Calculated properties

When gaseous ReCl is calculated with ωB97M-V//PBE0-D3(BJ) (remark: a ground state's spin is unsure), the multiplicity (2S + 1) of the ground state is 5.

When the etch step (*Si)SiF3 + HF(g) + NH3(g) → *SiH + NH3(g) + SiF4(g) (HF breaking the last Si-Si back bond, with NH3 as the proton's relay; once the site has reacted with 2 HF) on Si(100)-(2×1):H with one H on each dimer atom (periodic surface cell, 1.18 nm² in area) is calculated with r2SCAN+rVV10 (remark: this method missed its lab check on barriers; a higher saddle may lie on the way), the energy barrier referenced to an intermediate is 0.58 eV, the energy of the transition state relative to the isolated reactants is -0.44 eV, the E_a,rev (from the adsorbed products) is 1.55 eV and the largest cumulative energy rise from any state to a later one on the reaction and desorption pathway is 0.58 eV.